Compound & Symmetry & Theory & Formation energy [eV per atom] \\
\hline
BaP3 & C2/m, monoclinic & r2SCAN+rVV10 & -0.85 \\
NpCoPt & Imma, orthorhombic & r²SCAN & -0.54 \\
CaMnC & P4/nmm, tetragonal & r2SCAN+rVV10 & -0.12 \\
SrBi2O6 & P-31m, trigonal & r²SCAN & -1.49 \\
Zr5Sn3O & P63/mcm, hexagonal & r²SCAN & -1.14 \\
Ba2As2Se5 & P21, monoclinic & r2SCAN+rVV10 & -1.22 \\
Pr4FeSn8 & Pmm2, orthorhombic & r²SCAN & -0.60 \\
AgZnGaS3 & Cm, monoclinic & r²SCAN & -0.73 \\
LiCr(CO3)2 & R-3, rhombohedral & r²SCAN & -1.88 \\
Ta4ZnB & P4/mcc, tetragonal & r²SCAN & -0.35 \\
C2H6Se2 & Fdd2, orthorhombic & r2SCAN+D4 & -0.10 \\
NaCN2H & Pbcm, orthorhombic & r2SCAN+rVV10 & -0.37 \\